| compound | case | method | remark | result |
|---|---|---|---|---|
| non-crystalline Ga-Zn oxide of metal composition Ga:Zn = 2:1 | O atom (bonded to 2 Ga and 1 Zn at 1.84 to 1.94 Å) (the 3rd highest in coupling of 3 such), quenched structure 5, no defects | HSE06 on r²SCAN geometries | such values missed their lab check; a learned potential made the glass | quadrupole coupling C_Q of ¹⁷O 4.15 MHz |
| amorphous-phase Ga2O3 | O atom (bonded to 3 Ga at 1.86 to 1.97 Å), quenched structure 8, no defects | HSE06 on r²SCAN geometries | such values missed their lab check; a learned potential made the glass | quadrupole coupling C_Q of ¹⁷O 5.91 MHz |
| amorphous indium gallium zinc oxide with an atomic ratio of In:Ga:Zn = 2:1:1 | O atom (bonded to 3 In and 1 Ga; 3.14 Å from the defect) at interstitial H (charge -1; as H on metal; nearest metals In at 1.8 Å, In at 2.7 Å, Zn at 2.8 Å, Zn at 2.9 Å and Zn at 3.5 Å) | r²SCAN | such values missed their lab check; a learned potential made the glass; usually not the lowest form at this charge | quadrupole coupling C_Q of ¹⁷O -1.49 MHz; field-gradient asymmetry η 0.40 |
| non-crystalline In-Zn oxide of metal composition In:Zn = 2:1 | O atom (bonded to 3 In and 1 Zn; 3.41 Å from the defect) at an O vacancy holding two H (charge 0; as two H on metals; the missing O was bonded to 1 In and 2 Zn; nearest metals Zn at 2.0 Å, In at 2.1 Å, Zn at 2.3 Å, In at 3.4 Å and In at 3.4 Å) | r²SCAN | such values missed their lab check; a learned potential made the glass | quadrupole coupling C_Q of ¹⁷O 3.18 MHz; field-gradient asymmetry η 0.81 |
| non-crystalline In-Zn oxide of metal composition In:Zn = 1:2 | O atom (bonded to 2 In and 2 Zn at 1.93 to 2.35 Å), quenched structure 4, no defects | HSE06 on r²SCAN geometries | such values missed their lab check; a learned potential made the glass | quadrupole coupling C_Q of ¹⁷O 2.00 MHz |
| amorphous indium gallium zinc oxide with an atomic ratio of In:Ga:Zn = 1:4:1 | O atom (bonded to 2 In and 2 Ga at 1.94 to 2.31 Å), quenched structure 7, no defects | r²SCAN | such values missed their lab check; a learned potential made the glass | quadrupole coupling C_Q of ¹⁷O 1.37 MHz; field-gradient asymmetry η 0.39 |
| amorphous In-Ga-Zn oxide (In:Ga:Zn = 1:2:1) | O atom (bonded to 1 In, 1 Ga and 1 Zn; 2.74 Å from the defect) at an O vacancy holding two H (charge 0; as two H on metals; the missing O was bonded to 2 Ga and 1 Zn; nearest metals Zn at 1.7 Å, Ga at 1.9 Å, Ga at 2.1 Å, Ga at 3.1 Å and Zn at 3.3 Å) | LAK on r²SCAN geometries | such values missed their lab check; a learned potential made the glass | quadrupole coupling C_Q of ¹⁷O 4.58 MHz |
| amorphous indium gallium zinc oxide with an atomic ratio of In:Ga:Zn = 4:1:1 | O atom (bonded to 1 In and 2 Ga; 3.21 Å from the defect) at an O vacancy (charge 0; the missing O was bonded to 2 In and 1 Ga; nearest metals In at 1.3 Å, In at 1.9 Å, Ga at 2.6 Å, Zn at 3.1 Å and In at 3.9 Å) | r²SCAN | such values missed their lab check; a learned potential made the glass; the sign means little, as η is near 1 | quadrupole coupling C_Q of ¹⁷O -4.87 MHz; field-gradient asymmetry η 1 |
| amorphous indium gallium zinc oxide with an atomic ratio of In:Ga:Zn = 5:1:3 | O atom (bonded to 2 In and 2 Zn; to 2 In and 1 Zn without the defect; 3.43 Å from the defect) at interstitial H (charge -1; as a hydroxyl; nearest metals Zn at 2.5 Å, Zn at 2.8 Å, In at 2.8 Å, In at 2.8 Å and Zn at 2.8 Å) | HSE06 on r²SCAN geometries | such values missed their lab check; a learned potential made the glass; it may ionize in a larger cell; metals trap two of the electrons, and in HSE06 such forms are almost never as stable as charge +1; includes a lasting rearrangement of the glass | quadrupole coupling C_Q of ¹⁷O -3.88 MHz |
| non-crystalline Ga-Zn oxide of metal composition Ga:Zn = 5:1 | O atom (bonded to 4 Ga; 2.79 Å from the defect) at an O vacancy (charge 0; the missing O was bonded to 3 Ga; nearest metals Ga at 1.5 Å, Ga at 1.5 Å, Ga at 2.4 Å, Ga at 2.9 Å and Ga at 3.3 Å) | r²SCAN | such values missed their lab check; a learned potential made the glass | quadrupole coupling C_Q of ¹⁷O -2.37 MHz; field-gradient asymmetry η 0.67 |
| non-crystalline Ga-Zn oxide of metal composition Ga:Zn = 1:1 | O atom (bonded to 2 Ga and 1 Zn; 2.81 Å from the defect) at interstitial H (charge -1; as H on metal; nearest metals Zn at 1.6 Å, Zn at 1.8 Å, Ga at 3.1 Å, Ga at 3.2 Å and Zn at 3.3 Å) | r²SCAN | such values missed their lab check; a learned potential made the glass; usually not the lowest form at this charge | quadrupole coupling C_Q of ¹⁷O 5.90 MHz; field-gradient asymmetry η 0.73 |
| amorphous In-Zn oxide (In:Zn = 1:3) | O atom (bonded to 1 In and 3 Zn; 3.04 Å from the defect) at interstitial H (charge -1; as H on metal; nearest metals Zn at 1.6 Å, In at 1.9 Å, Zn at 2.4 Å, Zn at 3.1 Å and Zn at 3.4 Å) | HSE06 on r²SCAN geometries | such values missed their lab check; a learned potential made the glass; usually not the lowest form at this charge | quadrupole coupling C_Q of ¹⁷O -3.79 MHz |